bulk ZnTe (F-43m) in which 3.12% of the zinc sites are occupied by lithium (impurity density 5.6×10²⁰ cm⁻³), periodic array of neutral dopants, at the undoped r2SCAN+rVV10 lattice, no spin-orbit coupling by TASK on r²SCAN geometries (remark: not checked against measurements) → rms hole–defect scattering matrix element of the dopant multiplied by supercell volume Ω, for q = 0.52 Å⁻¹ at 0.21 eV from the valence band maximum 29 eV Å³
Be-doped Ge (Fd-3m, 3.12 at.% substitutional Be, 1.4×10²¹ cm⁻³), periodic array of neutral dopants, at the undoped r2SCAN lattice, no spin-orbit coupling, conduction band edge taken at L by DFT (r2SCAN) (remark: not checked against measurements) → rms hole–defect scattering matrix element of the dopant multiplied by supercell volume Ω, for q = 0.78 Å⁻¹ at 0.40 eV from the valence band maximum 85 eV Å³
bulk AlSb (F-43m) in which 1.56% of the antimony sites are occupied by silicon (impurity density 2.7×10²⁰ cm⁻³), periodic array of neutral dopants, at the undoped r2SCAN+rVV10 lattice, no spin-orbit coupling by TASK on r²SCAN geometries (remark: not checked against measurements) → rms hole–defect scattering matrix element of the dopant multiplied by supercell volume Ω, for q = 0.44 Å⁻¹ at 0.16 eV from the valence band maximum 35 eV Å³
bulk CdTe (F-43m) in which 3.12% of the tellurium sites are occupied by phosphorus (impurity density 4.5×10²⁰ cm⁻³), periodic array of neutral dopants, at the undoped r2SCAN+rVV10 lattice, no spin-orbit coupling by HSE06 on r²SCAN geometries (remark: not checked against measurements) → rms hole–defect scattering matrix element of the dopant multiplied by supercell volume Ω, for q = 0.48 Å⁻¹ at 0.18 eV from the valence band maximum 48 eV Å³